First-principles data

Task: estimate the DFT (PBEsol) result for a film with its surfaces parallel to the (10-10) planes of AlN3Sc2 (roughly 8 Å in thickness, a {211} face of the cubic parent, outermost scandium substituted with gallium).
Answer: ionization potential (IP) 5.23 eV

Q: What does optB88-vdW give for the orthorhombic GeN2Sn (0 1 0) surface in Ima2, orthorhombic (thickness t = 3.8 Å)?
A: The ionization potential (IP) is 5.00 eV.

Q: What does PBE+D3(BJ) give for the trigonal Cd2SSe (11-20) surface in P3m1, trigonal (thickness t = 4.3 Å)?
A: The ionization potential (IP) is 6.02 eV.

Q: What does DFT (PBEsol) give for the trigonal AlIn3P4 (11-20) surface in P3m1, trigonal (thickness t = 10.2 Å)?
A: The ionization potential (IP) is 5.39 eV.

Task: estimate the PBEsol+U result for the (100) surface of HfTiO4 in Pmn21 (5.8 Å film).
Answer: ionization potential (IP) 7.51 eV

Task: estimate the HSE06@PBE result for the rhombohedral AlGaSb2 (11-20) surface in R3m, rhombohedral (thickness t = 8.6 Å).
Answer: ionization potential (IP) 4.94 eV

Task: estimate the revPBE result for the β-gallium(III) oxide (1 0 0) surface in C2/m, monoclinic (thickness t = 17.9 Å).
Answer: ionization potential (IP) 6.86 eV

Task: estimate the PW91 result for the rutile tin dioxide (0 0 1) surface (thickness t = 6.4 Å).
Answer: ionization potential (IP) 6.99 eV
Measurements on SnO2 (P42/mnm) find an ionisation energy of 7.9 eV.

Q: What does DFT (PBE) give for the (101) surface of La2O2Te in I4/mmm (11.8 Å film)?
A: The ionization potential (IP) is 2.75 eV.

Q: What does HSE06@PBE give for the rock-salt cesium chloride (0 0 1) surface in Fm-3m, cubic (thickness t = 10.3 Å)?
A: The ionization potential (IP) is 6.80 eV.
Experimentally, CsCl (Pm-3m) has an ionisation energy of 7.71 eV (photoelectric threshold).

Task: estimate the DFT-LDA result for a two-dimensional crystal of orthorhombic Sb4Se3Te3 in Pmn21, orthorhombic (2-layer-thick film).
Answer: ionization potential (IP) 4.73 eV

Q: What does DFT (PBE) give for the (100) surface of Ga2PAs in Pmn21 (7.9 Å film)?
A: The ionization potential (IP) is 5.35 eV.

Q: What does DFT (PBE) give for a two-dimensional crystal of SSe2Sn4Te?
A: The ionization potential (IP) is 3.84 eV.

Q: What does r2SCAN+D3(BJ) give for a sheet of CdZnCl4 in C2/m (1 layer)?
A: The ionization potential (IP) is 8.23 eV.

Q: What does DFT (PBEsol) give for the (010) surface of Si2CGe in Cm (8.5 Å film)?
A: The ionization potential (IP) is 4.95 eV.

Task: estimate the DFT (PBEsol) result for the (111) surface of C in Fd-3m (18.5 Å film, hydrogen-capped).
Answer: ionization potential (IP) 3.43 eV

Task: estimate the HSEsol result for the (11-20) surface of Ga3PAsSb in P3m1 (8.1 Å film).
Answer: ionization potential (IP) 5.34 eV

Q: What does DFT (PBE) give for the (11-20) surface of InGaZnO4 in R3m (8.2 Å film)?
A: The ionization potential (IP) is 5.95 eV.

Task: estimate the DFT (PBEsol) result for the orthorhombic Cd4S3Se2Zn (1 0 0) surface in Imm2, orthorhombic (thickness t = 4.1 Å).
Answer: ionization potential (IP) 5.92 eV

Task: estimate the r2SCAN+rVV10 result for a two-dimensional crystal of hexagonal boron nitride in P-6m2, hexagonal (2-layer-thick film) (remark: doubtful).
Answer: ionization potential (IP) 6.10 eV

Q: What does HSE06@PBE give for the anatase hafnia (1 1 0) surface (thickness t = 5.6 Å)?
A: The ionization potential (IP) is 7.96 eV.

Task: estimate the DFT (r2SCAN) result for the (11-20) surface of Hg2SSe in P3m1 (8.5 Å film).
Answer: ionization potential (IP) 5.68 eV

Q: What does DFT (PBE) give for the (1 1 0) surface plane of stishovite (silica) in P42/mnm, tetragonal (thickness t = 6.0 Å)?
A: The ionization potential (IP) is 8.11 eV.
Experimentally, SiO2 (amorphous) has an ionisation energy of 9.4 eV.

Q: What does DFT (PBEsol) give for the zinc-blende cadmium sulphide (1 1 0) surface (thickness t = 8.2 Å)?
A: The ionization potential (IP) is 5.99 eV.
In the lab, CdS (phase not stated) shows an ionisation energy of 6.7 eV (single crystal, (110) face, 1x1 surface).

Task: estimate the DFT (PBEsol) result for the rhombohedral AlInS3 (11-20) surface in R3c, rhombohedral (thickness t = 6.4 Å).
Answer: ionization potential (IP) 6.15 eV

Q: What does DFT (r2SCAN) give for the monoclinic silicon carbide (1 0 0) surface in C2/m, monoclinic (thickness t = 14.9 Å)?
A: The ionization potential (IP) is 4.26 eV.
As measured, SiC (phase not stated) has an ionisation energy of 6.46 eV (p-type; sum of electron affinity and band gap).

Task: estimate the vdW-DF result for a sheet of gamma-GaSe in R3m (2 layers).
Answer: ionization potential (IP) 5.58 eV
Experiment gives GaSe (phase not stated) an ionisation energy of 5.4 eV.

Task: estimate the revPBE result for the gallium antimonide (1 1 0) surface (thickness t = 13.2 Å).
Answer: ionization potential (IP) 4.40 eV
When it is measured, the ionisation energy is 4.79 eV (single crystal, (110) face, 1x1 surface).

Task: estimate the DFT (PBE) result for the monoclinic zirconium titanate (0 0 1) surface in P21, monoclinic (thickness t = 10.3 Å).
Answer: ionization potential (IP) 4.29 eV

Task: estimate the PBE0@PBE result for the (110) surface of rock-salt BaS in Fm-3m (13.3 Å film).
Answer: ionization potential (IP) 4.87 eV
In the lab, BaS (cubic, Fm-3m) shows an ionisation energy of 4.9 eV (298 K, photoelectric threshold).

Task: estimate the DFT-LDA result for a two-dimensional crystal of monoclinic PtS4Sn in C2/m, monoclinic (1-layer).
Answer: ionization potential (IP) 6.10 eV

Task: estimate the revTPSS result for the orthorhombic Al3As2Sb (0 1 0) surface in Imm2, orthorhombic (thickness t = 18.6 Å).
Answer: ionization potential (IP) 4.90 eV